- a-In-Ga-O (cation ratio In:Ga = 1:5), O atom (bonded to 1 In and 2 Ga; 2.65 Å from the defect) at interstitial H (charge +1; as a hydroxyl; nearest metals Ga at 2.3 Å, Ga at 2.5 Å, Ga at 2.6 Å, Ga at 3.0 Å and Ga at 3.2 Å): LAK on r2SCAN geometries (remark: such values missed their lab check; a learned potential made the glass; the sign means little, as η is near 1) ¹⁷O quadrupolar coupling constant C_Q -4.66 MHz
- interstitial H near the interface of SiO2 on relaxed Si0.25Ge0.75(001), 5.7 Å into the amorphous SiO2 from interface 2, bonded to 1 O at charge +1, bonded to 1 Si at charge -1: TASK (remark: one site in one model; shallow levels aren't counted; its depth differs with its charge) sole stable charge state within the Si0.25Ge0.75 band gap -1 e
- TaB2 [P6/mmm], one excess W atom, having taken the site of one B, which it pushed off: DFT-r2SCAN W magnetic moment 0 Bohr magnetons, relaxation volume 29.2 Å^3, minimum W-B distance 2.02 angstrom
- wurtzite GaN [P6_3mc], boron substituting for gallium complexed with interstitial beryllium (B_Ga–Be_i), charge +2, Cs symmetry, local vibrational mode: the 5th highest of 13: DFT-r2SCAN (remark: may lie within the host's longitudinal optical band) ¹¹B→¹⁰B isotope shift of the harmonic frequency for the defect's B atom 2.2 1/cm
- ZnF2(110) slab, reaction Zn* + 2 F* + THF(g) → Zn vacancy + ZnF2(THF)(g) at a top Zn atom (originally bonded to 5 F), 1.65 nm² cell: ωB97M-V//r2SCAN+rVV10 (remark: not checked against measurements) overall reaction energy per removed atom 3.00 eV
- MgAl2O4 spinel, scandium substituting for magnesium (Sc_Mg): DFT-HSE06 (remark: a further charge may be stable; this method missed its lab check) highest stable charge state 1 e, lowest stable net charge 0.00 e
- MgO [Fm-3m], gallium substituting for magnesium complexed with nitrogen substituting for oxygen (Ga_Mg–N_O), charge -1, spin 1/2, about C4v symmetry: r2SCAN on HSE06 geometries (remark: this charge is never the stable one) total net spin on gallium atoms 0.40 electrons, total net spin on magnesium atoms 0.10 electrons, total net spin on nitrogen atoms 0.07 electrons, total net spin on oxygen atoms 0.43 electrons
- aqueous cleavage of the Si-H bond of Si(OH)3-H by F⁻ with NH4⁺, 3 further explicit waters, etchant at 1 mol/L, its parts already together, associative path: r2SCAN-D4/SMD//B3LYP-D4 (remark: this method missed its lab check) complexation free energy at 25 °C (reactant complex minus separated reactants) 4.8 kJ/mol, Gibbs free energy of the first transition state (Si-F bond formation) relative to the separated reactants at 25 °C 31.1 kJ/mol, G_rel of the intermediate (adduct, 25 °C, separated reactants as reference) 24.0 kJ/mol, relative Gibbs energy of TS2 (Si-H cleavage and H transfer, 25 °C, separated reactants = 0) 55.7 kJ/mol, relative Gibbs energy of the post-reaction complex (25 °C, separated reactants as zero) -77.2 kJ/mol
- isolated Cu adatom on Ag(100): DFT-PBEsol (remark: the same calculation in r2SCAN+rVV10 missed its lab check on barriers) activation energy for adatom hopping along the easiest direction 0.743 eV, surface exchange barrier 0.560 eV
- a-In–Ga–Zn–O with cation ratio In:Ga:Zn = 1:3:2, Zn atom (bonded to 5 O; 3.85 Å from the defect) at an O vacancy holding one H (charge -1; as H on metal; the missing O was bonded to 2 Ga and 2 Zn; nearest metals Ga at 1.8 Å, Zn at 2.2 Å, Ga at 2.4 Å, Zn at 3.3 Å and Ga at 3.6 Å): DFT-r2SCAN (remark: not checked against measurements; a learned potential made the glass; metals trap two of the electrons, and in HSE06 such forms are almost never as stable as charge +1; without the cell's charged background, about 0.2 eV higher per unit of positive charge; with the core hole its sign may differ) Zn 1s binding energy shift in the initial-state approximation, relative to the Zn mean in the pristine film -0.16 eV, Zn 1s BE shift (initial state only, same atom, defective minus pristine) -0.13 eV
- N_O at the (100) twin boundary in monoclinic HfO2, charge -1, one solute atom per 1.10 nm²: DFT-PBEsol (remark: not checked against measurements; no finite-size charge correction) segregation energy at the most stable site, relative to a substitutional site in bulk HfO2 (negative = favorable segregation) -0.05 eV
- Al3Hf [I4/mmm], stoichiometric crystal, D022 structure: r2SCAN + transition-state theory with r2SCAN vibrations (remark: this method missed its lab check on diffusion in compounds; a lower path may exist) E_a(D_f.u., ∥ c, 300 °C) for net transport of whole formula units, non-tracer 4.58 eV, log10[D_f.u. (cm² s⁻¹)] for net mass transport, not tracer diffusion, at 100 °C, ∥ c -61.8, log10[D_f.u. (cm² s⁻¹)] for net mass transport, not tracer diffusion, at 300 °C, ∥ c -40.2, log10[D_f.u. (cm² s⁻¹)] for net mass transport, not tracer diffusion, at 400 °C, ∥ c -34.2, pre-exponential factor of the net-transport (non-tracer) diffusion coefficient of whole formula units along the c axis 1 cm²/s, pressure-derived activation volume V_a of the formula-unit mass-transport diffusivity (non-tracer), along [001] 0.85 atomic volumes
- F-43m AlSb with [C_Sb] = 1.1×10²¹ cm⁻³ (6.25% of Sb sites), periodic array of neutral dopants, at the undoped r2SCAN+rVV10 lattice, no spin-orbit coupling: DFT-r2SCAN (remark: the same calculation in HSE06 missed its lab check) calculated doping-induced band gap change between the host-like band edges -0.118 eV
- clean β-Si3N4(0001) slab, C atom (bonded to O and Mo; C-O 1.15 Å, C-Mo 1.98 Å; one of 3 alike) of intact adsorbed Mo(CO)6, coverage 0.67 per nm²: HSE06 ΔSCF on r2SCAN+rVV10 geometries (remark: not checked against measurements; the surface is metastable, as it has a lower form; at best metastable, as a reacted form is lower) C 1s CLS relative to the C bonded to O and Mo in gas-phase molybdenum hexacarbonyl -0.95 eV
- a Si dangling bond (backed by two O and one Si) with added Cl near the interface of SiO2 on Si(001) (model 2), 0.9 Å into the amorphous SiO2 from interface 1: DFT-HSE06 (remark: one site in one model) total spin magnetization in charge state 0 0.00 Bohr magnetons, Cl–Si bond length, the shortest bond of the Cl atom, in charge state 0 2.071 angstrom, IAO atomic charge of Cl for the defect in charge state 0 -0.30 e
- Mo [Im-3m], germanium atoms randomly occupying molybdenum lattice sites, 3.0 per 100 lattice sites, atoms at rest, averaged over directions: PBEsol + Kubo-Greenwood residual resistivity ρ_0 21.1 μΩ cm, specific residual resistivity of the defects ρ_0/c 7.0 μΩ cm per % of sites
- 4H-SiC [P6_3mc], boron substituting for carbon complexed with beryllium substituting for silicon (B_C–Be_Si), in its lowest form at each charge: DFT-r2SCAN (remark: not checked against measurements) lowest principal value of the defect elastic dipole, q = -1, Fermi energy at the valence-band maximum (expansion positive) -1.1 eV, elastic dipole tensor, middle principal component, q = -1, E_F at VBM, positive if the defect expands the lattice 7.1 eV, largest elastic dipole eigenvalue at charge -1, Fermi energy at the valence-band maximum (positive if the lattice expands) 11.5 eV
- rutile GeO2, silicon substituting for germanium complexed with a germanium-site vacancy (Si_Ge–V_Ge), charge -3, spin 1/2, about C1 symmetry, nucleus: Ge with 6 O at 1.86 to 1.91 Å, 4.37 Å from the atom with the most spin: PBEsol on HSE06 geometries e²qQ/h of ⁷³Ge 15.6 MHz, net spin within the atom's Voronoi cell 0.000 electrons
- unsupported (001) nanosheet comprising 6 cationic layers of antipolar Pbca-Hf0.5Zr0.5O2, indexed on a 10.0 × 5.2 × 5.1 Å cell, Hf and Zr in alternate planes, bare, doped with 1 La for Hf and 1 interstitial H per 53 Å² cell, dopants in the middle layers: one-shot HSE06 on r2SCAN+rVV10 orbitals and geometries (remark: not checked against measurements; the k-mesh can miss a band edge) ionization energy of the surface with the higher vacuum level 7.86 eV, E_vac − E_VBM at the surface with the lower E_vac 7.68 eV, depth of the conduction band minimum below the higher of the two surface vacuum levels 2.71 eV, χ (surface with lower E_vac) 2.54 eV, calculated bandgap energy (counting any surface states) 5.1 eV
- reaction Ni(CH2CHCH2)(Cp)* → Ni(cyclo[CCHCHCHCH])(CH2CHCH2)* + H* on Ni/Si-terminated NiSi(111) precovered with 5.2 Cl per nm², 1.16 nm² cell: harmonic transition-state theory on RPBE//rev-vdW-DF2 (remark: the layer rearranges into a higher form than its reference, and a lower one may exist; the search may have missed a lower arrangement of the layer; may be too fast, as any rise to the separated fragments isn't counted) log10(s_r) at 300 °C, with s_r the reactive sticking coefficient without blocking by the layer -22.0
- Zr(CH2)(CH3)/D0_23-ZrAl3(110) (Al-terminated): r2SCAN+rVV10//rev-vdW-DF2 (remark: the same calculation in rev-vdW-DF2 missed its lab check) formation energy E_f with respect to solid zirconium and gaseous CH4 and H2 0.50 eV
- dissociation of adsorbed H2O2 into adsorbed OOH and H on Pt(111): rev-vdW-DF2 (remark: not checked against measurements) Δ_rE for separately adsorbed species 0.15 eV
- reaction in water of the H2F3⁻ anion with the silicon nitride model compound Si(NH2)2(OH)-N(SiH3)2 to break the Si–N bond, 3 further explicit waters, etchant at 1 mol/L, associative path: LC-ωPBE-D3(BJ)/SMD//B3LYP-D4 (remark: this method missed its lab check; probably overstates the barrier, as another protonated group would leave first; ωB97M-V's Si-N barriers are far below those from measured etch rates) Gibbs free energy of activation ΔG‡ at 25 °C for the greatest climb from the reactants or any previously reached minimum 78.8 kJ/mol, log10 k (Eyring, per bond, k in s⁻¹, 25 °C, 1 M etchant) -1.0
- GaSb:Ge (F-43m, N_Ge = 2.7×10²⁰ cm⁻³, 1.56% of Sb sites), periodic array of neutral dopants, at the undoped r2SCAN+rVV10 lattice, no spin-orbit coupling: DFT-r2SCAN (remark: not checked against measurements) Fermi energy below the valence band edge for jellium doping of the pure host to the same hole density 0.163 eV